DFT-PBE gives Cs2MnF6 (space group Fm-3m) an enthalpy of formation of -2.7 eV atom⁻¹.

DFT-r2SCAN predicts that MnCo2 (space group P-3m1) has a volume of 12 Å3/atom.

r2SCAN+rVV10 gives TiOsSb (space group P4/nmm) an enthalpy of formation of -0.3 eV atom⁻¹.

DFT-r2SCAN predicts that La2PtSi2 (space group Cmcm) has a magnetic moment per atom of 0.0 Bohr magnetons per atom.

r2SCAN+U gives MnO (space group P42/mnm) an enthalpy of formation of -1.9 eV atom⁻¹. Experiment gives MnO (cubic, Fm-3m) a formation enthalpy of -385 kJ/mol (298 K).

DFT-r2SCAN gives RbMn2Cl2F5 (space group I4/mmm) a magnetic moment per atom of 0.8 Bohr magnetons per atom.

DFT-HSE06 predicts that TlAgOF2 (space group Pnma) has a theoretical E_g of 0.9 eV.

r2SCANh gives BN (space group F-43m) an enthalpy of formation of -1.3 eV atom⁻¹. Measurements on it find a formation enthalpy of -266.1 kJ/mol (cubic (c-BN), 298 K).